Calculated properties

S on Si's site near the interface of pseudomorphic Si0.75Ge0.25 on Si(001), Δz = 2.1 Å into Si from interface 1, site with coordination 4 (all Si) by hybrid DFT (HSE06) (remark: one site in one model; this method missed its lab check; includes rebonding) => vertical charge transition level above the Si0.75Ge0.25 VBM (charge +2 → +1) 0.31 eV, lattice relaxation energy following the vertical +2 → +1 transition 0.09 eV, vertical charge transition level above the Si0.75Ge0.25 VBM (charge +1 → +2) -0.02 eV, lattice relaxation energy following the vertical +1 → +2 transition 0.24 eV, mass-weighted displacement ΔQ between charge states +2 and +1 2.8 amu^½ Å